| compound | space group | case | theory | remark | atomic p spin population ρp (PAW sphere) [electrons] |
|---|---|---|---|---|---|
| rutile germanium dioxide | - | Y substitutional on Ge (Y_Ge), charge +1, spin 1, about C2v symmetry, nucleus: O with 3 Ge at 1.87 to 1.92 Å, 2.55 Å from the atom with the most spin, mean of 4 alike | HSE06 | - | 0.027 |
| IGZO (InGaZnO4) | P2/m | N interstitial (N_i), Ga and Zn ordered in rows, charge 0, spin 1/2, about Cs symmetry, nucleus: N with 1 O at 1.34 Å, 1 Ga at 1.91 Å and 1 In at 2.18 Å, part of the defect and with the most spin | HSE06 | - | 0.494 |
| boron nitride (BN) | F-43m | Ni substitutional on B (Ni_B), charge +1, spin 1, about Cs symmetry, nucleus: N with 3 B at 1.55 to 1.56 Å and 1 Ni at 1.77 Å, 1.77 Å from the atom with the most spin | HSE06 | - | -0.076 |
| wurtzite GaN | P63mc | Ca on Ga's site next to F on N's site, charge 0, spin 1/2, about C1 symmetry, nucleus: N with 4 Ga at 1.95 to 1.96 Å, 1.96 Å from the atom with the most spin | HSE06 | this charge is never the stable one | 0.027 |
| wurtzite aluminum nitride | P6_3mc | defect pair of a Mg substitutional on Al and an O substitutional on N (Mg_Al–O_N), charge +1, spin 1/2, about Cs symmetry, nucleus: N with 4 Al at 1.88 to 1.90 Å, 2.92 Å from the atom with the most spin | HSE06 | - | 0.044 |
| monoclinic zirconia | - | Ir substitutional on Zr (Ir_Zr), charge +1, spin 1, about C1 symmetry, nucleus: O with 1 Ir at 1.85 Å and 2 Zr at 2.18 to 2.27 Å, 1.85 Å from the atom with the most spin | HSE06 | the ground state is unsure | 0.239 |
| Si2N2O | Cmc21 | vanadium (V, which isn't a vacancy) on Si's site, charge -2, spin 3/2, about C1 symmetry, nucleus: N with 2 Si at 1.65 Å and 1 V at 2.05 Å, 2.05 Å from the atom with the most spin | HSE06 | - | 0.003 |
| alpha-alumina | - | Pt substitutional on Al (Pt_Al), charge -2, spin 1/2, about C1 symmetry, nucleus: O with 3 Al at 1.76 to 1.89 Å and 1 Pt at 2.02 Å, 2.02 Å from the atom with the most spin | HSE06 | this charge is never the stable one | 0.021 |
| tetragonal strontium titanate | I4/mcm | Os substitutional on Ti (Os_Ti), charge +1, spin 3/2, about C1 symmetry, nucleus: O with 1 Os at 1.95 Å, 1 Ti at 2.00 Å and 2 Sr at 2.69 to 2.78 Å, 1.95 Å from the atom with the most spin | HSE06 | some of the distortion may be the host's own | 0.087 |
| cubic yttrium oxide | - | defect pair of a Si substitutional on Y and a Zr substitutional on Y (Si_Y–Zr_Y), charge +1, spin 1/2, on the Y site with 6 O at a mean 2.28 Å and the Y site with 6 O at a mean 2.28 Å, about C1 symmetry, nucleus: O with 4 Y at 2.24 to 2.31 Å, 4.25 Å from the atom with the most spin | HSE06 | this charge is never the stable one | 0.009 |
| rutile tin dioxide | P4_2/mnm | defect pair of a F substitutional on O and a Ga substitutional on Sn (F_O–Ga_Sn), charge +1, spin 1/2, about Cs symmetry, nucleus: O with 1 Ga at 2.18 Å and 2 Sn at 2.20 to 2.21 Å, with the most spin | HSE06 | - | 0.719 |
| alpha-quartz silica | - | defect pair of a Ga substitutional on Si and a S substitutional on O (Ga_Si–S_O), charge +2, spin 1/2, about C1 symmetry, nucleus: O with 1 Si at 1.62 Å and 1 Ga at 1.75 Å, 2.78 Å from the atom with the most spin | HSE06 | - | 0.030 |
| HfSiO4 | I41/amd | La on Hf's site next to Y on Hf's site, charge 0, spin 1, about C1 symmetry, nucleus: O with 1 Si at 1.65 Å and 1 Hf at 2.09 Å, with the most spin | HSE06 | the defect's images may have set the spin's place | 0.481 |
| HfO2 | Pca21 | N on O's site next to Sc on Hf's site, charge +1, spin 1/2, on the O site with 3 Hf at a mean 2.10 Å, about C1 symmetry, nucleus: O with 4 Hf at 2.12 to 2.29 Å, 2.5 Å from the atom with the most spin | HSE06 | the electron may be partly the host's own | 0.013 |
| bixbyite indium oxide | - | defect pair of a N substitutional on O and a Zn substitutional on In (N_O–Zn_In), charge +2, spin 1, on the In site with 6 O at a mean 2.19 Å, about C1 symmetry, nucleus: O with 1 N at 1.26 Å, 1.26 Å from the atom with the most spin | HSE06 | - | 0.460 |
| β-Ga2O3 | C2/m | Ca on Ga's site next to interstitial Ga, charge +1, spin 1/2, on the Ga site with 6 O at a mean 2.00 Å, about C1 symmetry, nucleus: O with 4 Ga at 1.90 to 2.11 Å, 2.92 Å from the atom with the most spin | HSE06 | this charge is never the stable one | 0.047 |